Computed values

HgInSb (C2/m)
functional: DFT-PBEsol
density: 9.375 g/cm³
mean distance to the nearest neighbour: 2.996 Å
lattice constant a: 6.506 Å
lattice constant b: 5.981 Å
lattice constant c: 8.143 Å
β of the conventional cell: 102.2 °

Mn2Fe3Co5 (P4/mmm)
functional: DFT-PBEsol
remark: doubtful
density: 9.308 g/cm³
lattice constant c: 17.29 Å

NbPbAs (P4/nmm)
functional: DFT (r2SCAN)
density: 9.710 g/cm³
mean distance to the nearest neighbour: 2.720 Å
lattice constant a: 3.953 Å
lattice constant c: 8.207 Å
mean distance from the Pb site to its 8 nearest neighbours: 2.930 Å

Pt2Ag (Cmmm)
functional: DFT (r2SCAN)
density: 17.42 g/cm³
mean distance to the nearest neighbour: 2.783 Å
lattice constant a: 3.965 Å
lattice constant b: 11.85 Å
lattice constant c: 4.044 Å

Ba2LuBiO6 (P4/mmm), P4/mmm order with 67% unlike pairs
functional: DFT (r2SCAN)
density: 7.983 g/cm³
mean distance to the nearest neighbour: 2.284 Å

Fe3Pt2Ni5 (P3m1)
functional: DFT-PBEsol
density: 11.89 g/cm³
mean distance to the nearest neighbour: 2.481 Å
lattice constant a: 2.585 Å
lattice constant c: 20.54 Å
mean distance from the Pt site to its 12 nearest neighbours: 2.622 Å

Pb4HgS3Se2 (I4mm)
functional: DFT (r2SCAN)
density: 7.965 g/cm³
mean distance to the nearest neighbour: 2.869 Å
lattice constant a: 4.241 Å
lattice constant c: 29.76 Å
mean distance from the Hg site to its 6 nearest neighbours: 2.939 Å

Co2Ni2GeSi (P4/mmm)
functional: DFT-PBEsol
density: 7.500 g/cm³
mean distance to the nearest neighbour: 2.272 Å
lattice constant a: 3.742 Å
lattice constant c: 10.63 Å
mean distance from the Co site to its 10 nearest neighbours: 2.498 Å

Sc6P2SbAs3 (Cm)
functional: DFT (r2SCAN)
density: 4.538 g/cm³
mean distance to the nearest neighbour: 2.704 Å
lattice constant a: 20.23 Å
lattice constant b: 3.864 Å
lattice constant c: 6.728 Å
β of the conventional cell: 109.3 °

MgSn2ZnTe4 (Pmm2)
functional: hybrid DFT (HSE06)
density: 4.875 g/cm³
mean distance to the nearest neighbour: 2.792 Å
lattice constant a: 4.596 Å
lattice constant b: 8.612 Å
lattice constant c: 7.209 Å
mean distance from the Sn site to its 4 nearest neighbours: 3.077 Å

InGaP2 (R3m)
functional: DFT (r2SCAN)
density: 4.468 g/cm³
mean distance to the nearest neighbour: 2.420 Å
lattice constant a: 4.010 Å
lattice constant c: 78.95 Å
mean distance from the P site to its 4 nearest neighbours: 2.461 Å

Be6CdHgTe8 (F-43m)
functional: hybrid DFT (HSE06)
density: 5.682 g/cm³
mean distance to the nearest neighbour: 2.517 Å
lattice constant a: 11.75 Å
mean distance from the Te site to its first shell of neighbours: 2.522 Å

BiIrF6 (R-3)
functional: DFT (r2SCAN)
density: 7.189 g/cm³
mean distance to the nearest neighbour: 2.049 Å
lattice constant a: 5.201 Å
lattice constant c: 15.24 Å
mean distance from the Ir site to its 6 nearest neighbours: 2.016 Å

Rb3K2LiSb2 (R-3m)
functional: DFT (r2SCAN)
density: 3.054 g/cm³
mean distance to the nearest neighbour: 3.294 Å
lattice constant a: 6.122 Å
lattice constant c: 29.40 Å
mean distance from the Li site to its 2 nearest neighbours: 2.634 Å

Ti2RuNi2Si5 (I4mm), ordered, space group I4mm, 69% unlike pairs
functional: DFT (r2SCAN)
density: 5.946 g/cm³
mean distance to the nearest neighbour: 2.456 Å
lattice constant a: 3.831 Å
lattice constant c: 34.60 Å

Hf5Zn4Al (P4/mmm)
functional: DFT (r2SCAN)
density: 11.00 g/cm³
mean distance to the nearest neighbour: 2.841 Å
lattice constant a: 3.237 Å
mean distance from the Hf site to its first shell of neighbours: 2.961 Å

ZrVNi2Ge4 (P4mm)
functional: DFT (r2SCAN)
density: 7.642 g/cm³
mean distance to the nearest neighbour: 2.516 Å
lattice constant a: 3.693 Å
lattice constant c: 8.765 Å
mean distance from the V site to its 12 nearest neighbours: 2.749 Å

Hf4N3 (R-3m)
functional: DFT (r2SCAN)
density: 13.66 g/cm³
mean distance to the nearest neighbour: 2.245 Å
lattice constant a: 3.203 Å
lattice constant c: 31.01 Å
mean distance from the Hf site to its first shell of neighbours: 2.260 Å
lab value: a = 3.214, c = 31.12 Å (ζ, X-ray powder diffraction)

BeCu2PbS4 (I-42m)
functional: DFT (r2SCAN)
density: 5.126 g/cm³
mean distance to the nearest neighbour: 2.225 Å
lattice constant a: 5.384 Å
lattice constant c: 10.54 Å
mean distance from the Pb site to its 4 nearest neighbours: 2.613 Å

HfRh4In2Si (P4/mmm)
functional: DFT (r2SCAN)
density: 11.25 g/cm³
mean distance to the nearest neighbour: 2.697 Å
lattice constant a: 4.268 Å
lattice constant c: 6.867 Å
mean distance from the In site to its first shell of neighbours: 2.854 Å

CuGeF6 (P-3)
functional: DFT (r2SCAN)
remark: doubtful
density: 4.293 g/cm³
mean distance to the nearest neighbour: 1.851 Å
lattice constant a: 4.950 Å
lattice constant c: 13.68 Å

Na2I3Br (C2/m)
functional: DFT-PBEsol
density: 3.627 g/cm³
mean distance to the nearest neighbour: 2.950 Å
lattice constant a: 8.373 Å
lattice constant b: 4.628 Å
lattice constant c: 12.61 Å
mean distance from the Na site to its 6 nearest neighbours: 3.204 Å

Ag8Zr (I4/mmm)
functional: DFT-PBEsol
density: 10.21 g/cm³
mean distance to the nearest neighbour: 2.878 Å
lattice constant a: 8.772 Å
lattice constant c: 4.034 Å
mean distance from the Zr site to its 12 nearest neighbours: 2.909 Å

Ge4Sn4S2Te5Se (P2/m)
functional: DFT (r2SCAN)
density: 5.994 g/cm³
mean distance to the nearest neighbour: 2.929 Å
lattice constant a: 7.306 Å
lattice constant b: 4.227 Å
lattice constant c: 14.08 Å
β of the conventional cell: 99.88 °

CaBiSeS (R3m)
functional: DFT (r2SCAN)
density: 5.658 g/cm³
mean distance to the nearest neighbour: 2.964 Å
lattice constant a: 4.431 Å
lattice constant c: 18.64 Å
mean distance from the Bi site to its 6 nearest neighbours: 2.985 Å

MgSn3 (P4/mmm)
functional: DFT-PBEsol
density: 6.325 g/cm³
mean distance to the nearest neighbour: 3.271 Å
lattice constant a: 4.669 Å
lattice constant c: 4.582 Å
mean distance from the Mg site to its 12 nearest neighbours: 3.281 Å

Al2Ga2BP5 (R3m), ordered, space group R3m, 0% unlike pairs
functional: hybrid DFT (HSE06)
density: 3.203 g/cm³
mean distance to the nearest neighbour: 2.240 Å
lattice constant a: 3.736 Å
lattice constant c: 92.39 Å

HfZrTa6Ge4 (Amm2)
functional: DFT (r2SCAN)
density: 12.84 g/cm³
mean distance to the nearest neighbour: 2.716 Å
lattice constant a: 5.421 Å
lattice constant b: 5.421 Å
lattice constant c: 14.49 Å
mean distance from the Ta site to its first shell of neighbours: 2.742 Å

TiPtPb (F-43m)
functional: hybrid DFT (HSE06)
density: 12.16 g/cm³
mean distance to the nearest neighbour: 2.712 Å
lattice constant a: 6.264 Å
mean distance from the Ti site to its 4 nearest neighbours: 2.712 Å

Sn3Se4 (Pbam)
functional: DFT-PBEsol
density: 5.815 g/cm³
mean distance to the nearest neighbour: 2.738 Å
lattice constant a: 8.118 Å
lattice constant b: 11.74 Å
lattice constant c: 4.029 Å
mean distance from the Sn site to its first shell of neighbours: 2.992 Å

Mg2Pb2P3As (C2)
functional: hybrid DFT (HSE06)
density: 4.858 g/cm³
mean distance to the nearest neighbour: 2.571 Å
lattice constant a: 13.37 Å
lattice constant b: 5.984 Å
lattice constant c: 6.031 Å
β of the conventional cell: 116.7 °

Rb2N2F (C2/m)
functional: DFT (r2SCAN)
density: 3.369 g/cm³
mean distance to the nearest neighbour: 2.158 Å
lattice constant a: 7.314 Å
lattice constant b: 3.999 Å
lattice constant c: 7.941 Å
β of the conventional cell: 112.3 °